The Ge(3d) photoemission peak of C54 TiGe2 (reference: germanium, in space group 227) was studied in r2SCAN, where its binding energy with respect to EF equals 28.75 eV, its BE shift equals -0.61 eV, its initial-state BE shift equals -0.26 eV and its final-state contribution to the core-level shift equals -0.35 eV. The Ba(3d5/2) photoemission peak of orthorhombic Ba-Pt-Zn compound BaPtZn3 (space group Imma) was studied in HSE06, where its binding energy with respect to EF equals 776.17 eV. The Ta(4f) photoemission peak of tetragonal tantalum arsenide (TaAs) (space group I4_1md) (reference: tantalum, in space group 229) was studied in r2SCAN, where its binding energy with respect to EF equals 23.17 eV, its BE shift equals 1.57 eV, its initial-state BE shift equals 1.55 eV and its final-state contribution to the core-level shift equals 0.02 eV. Within r2SCAN, the Pt 4f core level of PtHg (space group P4/mmm) (reference: platinum, in space group 225) is found to have a binding energy with respect to EF of 70.99 eV, a BE shift of -0.08 eV, an initial-state BE shift of -0.65 eV and a final-state contribution to the core-level shift of 0.57 eV.